Calculated properties

Ba2MgF6 [P-3m1] by DFT (PBE) → density ρ 4.412 g/cc, average nearest-neighbor distance 2.369 angstrom, lattice parameter a 4.281 angstrom, lattice constant c 9.791 angstrom, average Ba-site bond length (8 nearest neighbors) 2.675 angstrom
PtNiGe2 [Pmc21] by r2SCAN meta-GGA → near-Fermi-level density of states (DOS, window half-width ≈ 0.2 eV) 0.258 states/eV per atom